Computed values

| Compound | Space group | Case | Theory | Remark | Maximum zone-center phonon frequency (no LO-TO splitting) [cm⁻¹] |
|---|---|---|---|---|---|
| Ca2PbSnO6 | I4/m, #87 | - | PET-OMat-S (machine-learned potential) | without LO-TO splitting | 680 |
| FeSi-type OsSi | P213 | +2% biaxial strain in the (111) plane | MACE-MPA-0 (machine-learned potential) | without LO-TO splitting | 486 |
| ordered In0.25Ga0.75Te | P3m1, #156 | lattice parameters set to InGa3Se4 values | PBE+D3(BJ) | without LO-TO splitting | 320 |
| RhCoAl2 | P4/mmm | +1.5% uniaxial strain along [100], other dimensions held | MACE-MPA-0 (machine-learned potential) | without LO-TO splitting | 341 |